Simulation summary

Sc₃FeAg₂ (space group Cmmm) | DFT (LDA) (remark: doubtful: it includes the strain energy of another functional's geometry) | formation energy per atom -0.25 eV/atom
PtNi₂Te₃SeS₂ (space group P1) | r2SCAN+rVV10 | formation energy per atom -0.33 eV/atom
Nb2MoS5Se (space group Cm) | HSE06+D3(BJ) | formation energy per atom -1.14 eV/atom
Cs2GeBr5I (space group I4mm) | rSCAN (remark: doubtful: it includes the strain energy of another functional's geometry) | formation energy per atom -1.34 eV/atom